DFT results

Compound & Space group & Functional & Remark & E$_{f}$ [eV/atom] & experiment \\
\hline
As3 Au1 Ti2 & P$\bar{4}$m2 & PET-OMat-S (machine-learned potential) & - & -0.49 & - \\
Au2 C1 & P6$_{3}$/mmc & r2SCAN & - & 1.42 & - \\
Ga7 In1 S2 Se6 & P3m1 & r2SCAN+D3(BJ) & - & -0.70 & - \\
KTaAs2 & I-42d & PBEsol+SOC & doubtful: it includes the strain energy of another functional's geometry & -0.09 & - \\
Hf4 Rh1 Zn1 & P4/mmm & MACE-MPA-0 (machine-learned potential) & - & -0.41 & - \\
Pd1 Rh2 Zn3 & P4/mmm & MACE-MPA-0 (machine-learned potential) & - & -0.48 & - \\
La1 Rh2 Ti1 Zn1 & I$\bar{4}$m2 & r2SCAN & - & -0.67 & - \\
MgHg4SeTe4 & Imm2 & PET-OMat-S (machine-learned potential) & - & -0.33 & - \\
Ag4 C2 O1 S5 & P1 & PBEsol & - & -0.02 & - \\
rock-salt aluminium arsenide & - & r2SCAN & - & -0.27 & AlAs (F-43m): formation enthalpy = -27.8 kcal/mol, or -0.603 eV/atom (298 K) \\
K2NiF4-type Rb2MgF4 & I4/mmm & PBEsol & - & -3.11 & - \\
Na1 Sc1 Se2 & R3m & PBEsol & - & -1.50 & - \\
AlScInN3 & P2/m & MACE-MPA-0 (machine-learned potential) & - & -0.85 & - \\
Ge1 Si1 Ta2 Zr2 & P4mm & RPA@r2SCAN & - & -0.28 & - \\
La1 Ni1 Y2 & P4mm & PBEsol & - & -0.09 & - \\
Ta6Cr2FeCo3 & Immm & r2SCAN & - & -0.09 & - \\